Computed values

A substitutional gallium impurity (site 6 of 9) in silicon (No. 11) (1/36 substitution) was studied in HSE06 (remark: doubtful: it includes the strain energy of another functional's geometry), where its ΔE_sub equals 1.0 eV. CaZn3Ge2 (No. 12) was studied in PBEsol, where its bulk modulus K equals 63 GPa. Within HSE06, a neutral Rb-on-K antisite in Rb2KAg3Sb2 (R-3m) (32-atom cell) is found to have a calculated largest energy gap near the Fermi level of 1.833 eV and a calculated E_gap (HOMO-LUMO) of 1.833 eV. AgCoF4 (No. 65) was studied in PBEsol (remark: not the ground state), where its calculated electronic band gap equals 0.0 eV. BaY4In5 (No. 123) was studied in WC (remark: doubtful: it includes the strain energy of another functional's geometry), where its formation energy equals -0.5 eV atom⁻¹. Within HSE06, gallium substituting for aluminum in Ti5Al2C3 (No. 166) (1/8 substitution) is found to have a density of states within about 0.4 eV of the Fermi energy of 0.252 states/eV per atom. A (100) film of SrAuBi2 (about 7 Å thick (on the ordered crystal's own axes), with Ba for the outermost Sr) was studied in HSE06, where its calculated electronic band gap equals 0.0 eV. Within r2SCAN, an atomically thin sheet of Ge4SeSTe2 (remark: doubtful) is found to have an ionization energy of 4.2 eV.